{"formula": "CoW₆Ti₃", "sg": "P4/mmm, No. 123", "xc": "r2SCAN meta-GGA", "formation energy per atom [eV/atom]": -0.09}
{"formula": "Cm₆NiSb₂", "sg": "P6̄, No. 174", "xc": "r2SCAN meta-GGA", "formation energy per atom [eV/atom]": -0.56}
{"formula": "CoSe2", "sg": "R-3m", "xc": "r²SCAN+rVV10", "formation energy per atom [eV/atom]": -0.27, "experiment": "CoSe2 (Pa-3): formation enthalpy -92.5 kJ/mol (298.15 K, from cell measurements at 343 to 431 K, electrochemical cell)"}
{"formula": "Li5VP3", "sg": "Imm2", "xc": "r2SCAN meta-GGA", "formation energy per atom [eV/atom]": -0.76}